Formula, System, Method, Remark, Result
TiN(001)/a-ZrO₂/TiN(001) stack with 5.2 extra O atoms per nm², O atom (bonded to 1 Ti at 1.77 Å and 1 Zr at 2.01 Å with an angle of 137°; 2.0 Å into the amorphous ZrO2 from the electrode's outer plane) in a stack, LAK ΔSCF on r2SCAN geometries, atoms' shifts narrowly missed their lab check; one small model of the interface; the oxide's binding energies are probably too high, "oxygen 1s photoelectron binding energy Eb below the Fermi level, calibrated to one experimental reference line 529.72 eV"
"HfO₂, polar orthorhombic Pca21 structure, O sublattice 1.56% vacant with no charge compensation", "(111) film at +2% biaxial strain, Hf32O63 cell, lowest unconstrained path found for polarization reversal in 32 formula units", HSE06 on r2SCAN+rVV10 geometries, not checked against measurements; the saddle is unconfirmed; may be too low; a path that begins at a vacancy wasn't tried, ferroelectric switching energy barrier 34.9 meV per formula unit